Task: estimate the PET-OMat-S (machine-learned potential) result for CsSnClI2 (Pmmm, No. 47).
Answer: V/N 44 Å³ per atom

Task: estimate the DFT (PBEsol) result for half-Heusler TiPtGe ((001) biaxial strain, ε∥ = +1.6%, ε⊥ = 0).
Answer: directionally averaged hole effective mass (harmonic mean) 0.632 m0, E_strain 9.207 meV per atom and average in-plane normal stress (+ tensile, − compressive) 5.367 GPa

Task: estimate the DFT (PBE) result for palmierite-type Sr3P2O8.
Answer: calculated minimum vertical band gap 5.911 eV

Task: estimate the DFT (PBEsol) result for EuZrPd4As2 (R-3m, No. 166) (2 GPa).
Answer: V/N 17 Å³ per atom

Q: What does DFT (PBEsol) give for CsInClBr (P4mm, No. 99)?
A: The V/N is 32 Å³ per atom.

Task: estimate the DFT (PBE) result for WMo7 (P2/m) (+1.6% biaxial strain in the (100) plane).
Answer: V/N 16 Å³ per atom

Task: estimate the MACE-MPA-0+D3(BJ) (machine-learned potential) result for ZnSnO2 (P4mm).
Answer: single-crystal elastic constant C11 101.3 GPa, single-crystal elastic constant C12 63.87 GPa, single-crystal elastic constant C13 6.48 GPa, single-crystal elastic constant C33 17.74 GPa and single-crystal elastic constant C44 -1.98 GPa

Task: estimate the r2SCAN+SOC result for Ru5Rh (Pmm2).
Answer: calculated bandgap energy 0.0 eV